First-principles data

[r²SCAN ΔSCF on r²SCAN+rVV10 geometries] hydroxylated monoclinic ZrO2(-111), with 4.5 bridging OH per nm², surface Zr atom (bonded to 7 O, and to O of the adsorbate; 1.2 Å below the adsorbate-free surface's top heavy atom) beside intact adsorbed dicobalt hexacarbonyl tert-butylacetylene, coverage 0.75 per nm² (remark: its lab check passed, but had no case like this; at best metastable, as a reacted form is lower; less sure for a transition metal in a compound): initial-state contribution to the Zr 3d5/2 core-level shift relative to the substrate peak = 0.49 eV
[r²SCAN ΔSCF on r²SCAN+rVV10 geometries] bare Si0.5Ge0.5(100) slab with surface dimers buckled in a p(2 × 2) pattern, Zr atom (bonded to 4 Cl, and to 2 Ge of the surface) of intact adsorbed ZrCl4, coverage = 0.82/nm2 (remark: not checked against measurements; one random arrangement of the alloy; less sure for a transition metal in a compound): ΔBE_initial(Zr 3d5/2) vs. Zr bonded to 4 Cl in ZrCl4(g) = 0.15 eV